Simulation summary

W substituting for Sc at the coincidence interface of Al3Sc(111) with Ru(0001), substituting on the most open Sc site, one solute atom per 0.87 nm², matched at 3:13 surface cells, rotated by 16.1°, Ru strained by 2.7% and 2.7%
functional: DFT (r2SCAN)
remark: not checked against measurements; an idealized interface, with no sites tried inside the Ru
segregation energy from a substitutional site in bulk Al3Sc (negative if bound): -0.25 eV

Ru replacing Sc at the coincidence-site interface joining the (111) face of Al₃Sc to the N-terminated (0001̄) face of wurtzite AlN, one solute atom per 1.16 nm², with AlN strained 3.2% and 3.2% to fit a 4:13 surface-cell match at 13.9° rotation
functional: DFT-PBEsol
remark: not checked against measurements; an idealized interface, with no sites tried inside the AlN
segregation energy from a substitutional site in bulk Al3Sc (negative if bound) (most stable site): -1.17 eV

Mn on the Al site at the coincidence interface between Al₃Sc(111) and Ta-terminated TaN(0001) in the WC structure, solute replacing Al, d = 3.6 Å from the interface plane, solute density 1/0.87 nm⁻², coincidence cell 1:4, twist 0°, ε(TaN) = -1.6%, -1.6%
functional: DFT (r2SCAN)
remark: not checked against measurements; an idealized interface, with no sites tried inside the TaN
segregation energy from a substitutional site in bulk Al3Sc (negative if bound): 0.29 eV